Calculated properties

silicon (space group Fd-3m) substitutionally doped with cadmium to 3.9×10²⁰ atoms/cm³ (0.781 atomic percent) (neutral dopants in a periodic supercell, lattice constants fixed at the undoped r2SCAN values, -43m site symmetry) was studied in DFT-r2SCAN (remark: not checked against measurements), where its mean bond distance between the cadmium atom and its first neighbours equals 2.515 angstrom, its distance of Cd from the ideal lattice position equals 0.00 angstrom, its magnetic moment per dopant atom equals 1.08 μ_B and its average distance from the original host atom to its nearest neighbors before substitution equals 2.357 angstrom.